| crystal | symmetry | system | theory | remark | migration barrier for diffusion along [010] (without zero-point energy) [eV] | migration barrier for diffusion along [010] (with zero-point energy from r2SCAN) [eV] |
|---|---|---|---|---|---|---|
| nickel silicide (Ni₂Si) | Pnma | Arᵢ migration, in its equilibrium configuration Ar kicks out a host Si atom and occupies its site | RPBE on rescaled r2SCAN geometries | not checked against measurements; the whole cell distorts with the interstitial, so it may depend much on the cell's size; the small cell strains the interstitial, raising its energy; the small cell strains the saddle, raising its energy; one hop wasn't confirmed by a DFT saddle, so a barrier may be higher; a lower path may have been missed; reaching this path from the most stable site may cost more | 0.74 | 0.74 |